We ran r2SCAN+SOC on AgPt [P4/nmm] and found that its near-Fermi-level density of states (DOS, window half-width ≈ 0.2 eV) is 0.613 states/eV per atom and its mean Fermi velocity ⟨vF⟩ is 5.026 10⁵ m/s.
We ran PET-OMat-S (machine-learned potential) on an As-on-Te substitution (site 1 of 5) in Cd5MgSeTe5 [Pm] (1 out of 10) and found that its energy of substitution is 1.2 eV.
When Cu7O12Sr [Im-3] is calculated with vdW-DF3-opt1, the near-Fermi-level density of states (DOS, window half-width ≈ 0.4 eV) is 0.542 states/eV per atom.
When hexagonal perovskite RbCoCl3 [P63/mmc] is calculated with r2SCAN+rVV10, the net magnetic moment μ is 0.6 Bohr magnetons per atom.
We ran r2SCAN on HfTi3P2 [I4mm] and found that its near-Fermi-level density of states (DOS, window half-width ≈ 0.2 eV) is 0.502 states/eV per atom.
When a neutral Ga vacancy in YGa2AlN4 [Pmm2] (32-atom cell, from the pure elements) is calculated with SOGGA (remark: doubtful: it includes the strain energy of another functional's geometry), the formation enthalpy is 6.9 eV.
When a neutral Ag-on-Si antisite in La2AgSi2 [P4/mbm] (30-atom cell, from the pure elements) is calculated with HSE06 (remark: doubtful: it includes the strain energy of another functional's geometry), the formation enthalpy is 1.3 eV.
We ran OFR2 on hcp Ru and found that its near-Fermi-level density of states (DOS, window half-width ≈ 0.4 eV) is 0.827 states/eV per atom.